Mg2O(CN2) [P-3m1] | r2SCAN+rVV10 | D_calc 2.89 g cm⁻³ | energy above the lowest-energy combination of other phases 34 meV atom⁻¹ | cohesive energy of the solid 5.47 eV atom⁻¹
InRhVO6 [P-1] | r2SCAN | cell volume per atom 12.1 Å3/atom